amorphous HfO2 on amorphous InGa3Zn2O8, Ga atom (bonded to 3 O at 1.82 to 1.84 Å and 1 N at 1.86 Å; bonded to the added N; 6.8 Å into the amorphous InGa3Zn2O8 from the interface) at an O vacancy with added N (charge -1; 6.2 Å into the amorphous InGa3Zn2O8 from the interface) in a stack by PBEsol ΔSCF on HSE06 geometries (remark: atoms' shifts narrowly missed their lab check; one small model of the interface; includes a wider rearrangement of the stack) -> E_B − ⟨E_B⟩ for Ga 2p (average taken inside the amorphous InGa₃Zn₂O₈ without the defect) -0.73 eV, ΔE_init(Ga 2p) relative to the mean binding energy inside defect-free a-InGa₃Zn₂O₈ -0.52 eV, final-state term in ΔE_B(Ga 2p), taking the interior mean of the defect-free amorphous InGa₃Zn₂O₈ as zero -0.21 eV
amorphous InGaZnO₄ generated with a cooling rate of 270 K/ps, Ga atom (neighbours O at 1.88, 1.88, 1.97 and 2.02 Å; H at 1.79 Å; nearest metal Zn at 2.94 Å; 1.53 Å from the defect) at an O vacancy holding one H (charge +1; as H on metal; the missing O was bonded to 2 In and 1 Ga; nearest metals Ga at 1.5 Å, In at 2.2 Å, In at 2.7 Å, Ga at 3.5 Å and Ga at 3.6 Å) by r²SCAN ΔSCF (remark: not checked against measurements; a learned potential made the glass; without the cell's charged background, about 0.2 eV higher per unit of positive charge) -> Ga 2p core-level binding energy shift relative to the Ga average in the defect-free film 0.29 eV
amorphous Ga₂O₃ (a-Ga₂O₃), Ga atom (with a share of the trapped electrons; neighbours O at 1.86, 1.93 and 2.11 Å; H at 2.04 Å; nearest metal Ga at 2.44 Å; 1.5 Å from the defect) at an O vacancy holding one H (charge -1; as H on metal; the missing O was bonded to 3 Ga; nearest metals Ga at 1.5 Å, Ga at 1.7 Å, Ga at 2.2 Å, Ga at 2.9 Å and Ga at 3.4 Å) by r²SCAN ΔSCF (remark: not checked against measurements; a learned potential made the glass; metals trap two of the electrons, and in HSE06 such forms are almost never as stable as charge +1; includes a lasting rearrangement of the glass; without the cell's charged background, about 0.2 eV higher per unit of positive charge) -> Ga 2p core-level binding energy shift relative to the Ga average in the defect-free film -0.36 eV
amorphous mixed oxide of indium, gallium and zinc in the atomic proportions 2:1:1, metal with a share of the trapped electrons at an O vacancy (charge 0) by r²SCAN ΔSCF (remark: not checked against measurements; a learned potential made the glass; some sites may ionize in a larger cell) -> avg. ΔBE(Ga 2p) (16 Ga sites, vs. mean Ga BE of the defect-free film) -0.27 eV, lower end of the range of Ga 2p binding-energy shifts ΔE_b at 16 Ga sites (zero at the Ga mean of the film without defects) -0.57 eV, Ga 2p core-level binding energy shift relative to the Ga average in the defect-free film (maximum over 16 sites where the atom is Ga) 0.07 eV, site-to-site variation (1σ) in the Ga 2p core-level shift across the 16 sites where the atom in question is Ga 0.19 eV, avg. ΔBE(Zn 2p) (5 Zn sites, vs. mean Zn BE of the defect-free film) 0.22 eV, lower end of the range of Zn 2p binding-energy shifts ΔE_b at 5 Zn sites (zero at the Zn mean of the film without defects) -0.11 eV